Calculations on N substituting for O (site 4 of 4) in CuGaW2O8 (P2) (1 in 16) with GGA-PBEsol yield a cell parameter a of 4.586 Å, a unit-cell parameter b of 5.667 Å, a cell length c of 4.913 Å, an average bond length at the dopant site (3 nearest neighbors) of 1.912 Å and a lattice volume change on a per-atom basis of 0.080 %. With GGA-PBE, we obtain for the N_{S} defect (next to 4 Hg) in ordered Hg0.5Zn0.5S0.5Te0.5 (R3m) (1 in 8) a cell parameter a of 4.216 Å, a cell length c of 42.52 Å, an average bond length at the dopant site (4 nearest neighbors) of 2.229 Å and a lattice volume change on a per-atom basis of -3.302 %. Calculations on F substituting for S in 2H-WS2 (P63/mmc) (under +2.4% of biaxial strain in the (0001) plane, 1 in 16) with PBE+D3(BJ) yield a cell parameter a of 3.229 Å, a cell length c of 12.00 Å, an average bond length at the dopant site (3 nearest neighbors) of 2.343 Å and a lattice volume change on a per-atom basis of -0.426 %. Calculations on the In_{Sn} defect (site 2 of 4) in La3Sn7 (Cmmm) (14.3% In) with GGA-PBE yield a cell parameter a of 4.647 Å, a unit-cell parameter b of 26.30 Å, a cell length c of 4.717 Å, an average bond length at the dopant site (10 nearest neighbors) of 3.357 Å and a lattice volume change on a per-atom basis of -0.128 %. Calculations on the Ga_{Si} defect in MgHfSi2O7 (C2) (1 in 6) with GGA-PBE yield a cell parameter a of 6.594 Å, a unit-cell parameter b of 8.553 Å, a cell length c of 4.806 Å, an average bond length at the dopant site (4 nearest neighbors) of 1.864 Å and a lattice volume change on a per-atom basis of 1.774 %. Calculations on B2 AuZn with GGA-PBE yield a cell parameter a of 3.182 Å. In experiments on it, a = 3.146 Å (B2 (CsCl type)). Calculations on the P_{Se} defect (site 1 of 4) in SiSSe (P1) (25% P) with GGA-PBEsol yield a cell parameter a of 5.836 Å, a unit-cell parameter b of 6.046 Å, a cell length c of 7.826 Å, an average bond length at the dopant site (2 nearest neighbors) of 2.243 Å and a lattice volume change on a per-atom basis of -3.768 %. With GGA-PBEsol, we obtain for a free-standing 2D crystal of ordered GeS1.5Se0.5 a cell parameter a of 3.441 Å, a unit-cell parameter b of 5.946 Å and a thickness t measured between outermost atomic centres of 2.925 Å. With GGA-PBE, we obtain for the Y_{Hf} defect in Hf3GeO8 (P-43m) (1 in 6) a cell parameter a of 5.119 Å, an average bond length at the dopant site (8 nearest neighbors) of 2.353 Å and a lattice volume change on a per-atom basis of 3.502 %. Calculations on P substituting for Ge (next to 1 Ge and 3 Si) in Ge3Si (R3m) (1 in 21) with r²SCAN yield a cell parameter a of 3.950 Å, a cell length c of 19.38 Å, an average bond length at the dopant site (4 nearest neighbors) of 2.377 Å and a lattice volume change on a per-atom basis of -0.961 %. Calculations on the Sb_{S} defect in LiScS2 (R-3m) (1 in 14) with GGA-PBE yield a cell parameter a of 3.742 Å, a cell length c of 18.31 Å, an average bond length at the dopant site (6 nearest neighbors) of 2.848 Å and a lattice volume change on a per-atom basis of 2.850 %. Calculations on GaAlNAs (Pmm2) with GGA-PBE yield a cell parameter a of 3.519 Å, a unit-cell parameter b of 3.678 Å and a cell length c of 5.125 Å. Calculations on Ta substituting for Zr in monoclinic ZrO2 (P21/c) (12.5% Ta) with GGA-PBE yield a cell parameter a of 5.171 Å, a unit-cell parameter b of 5.218 Å, a cell length c of 5.371 Å, an average bond length at the dopant site (7 nearest neighbors) of 2.102 Å and a lattice volume change on a per-atom basis of -1.137 %. Calculations on WMo2C3 (Cm) with r²SCAN yield a cell parameter a of 7.581 Å, a unit-cell parameter b of 2.915 Å, a cell length c of 5.788 Å, a ρ of 10.95 g cm⁻³, an average nearest-neighbor distance ⟨d_NN⟩ of 2.194 Å and a conventional unit cell angle β of 102.5 deg. With r²SCAN+rVV10, we obtain for the P_{S} defect in NbWS2Te2 (P-6m2) (12.5% P) a cell parameter a of 3.349 Å, a cell length c of 13.53 Å, an average bond length at the dopant site (3 nearest neighbors) of 2.456 Å and a lattice volume change on a per-atom basis of -0.491 %. Calculations on 1T-tantalum diselenide with PBE+D3(BJ) yield a cell parameter a of 3.437 Å, a cell length c of 6.133 Å, a ρ of 8.967 g cm⁻³, an average nearest-neighbor distance ⟨d_NN⟩ of 2.594 Å and a mean spacing of neighbouring layers of 6.133 Å. As measured, it has a = 3.477, c = 6.272 Å (1T) and a density of 8.569 g/cm³ (1T).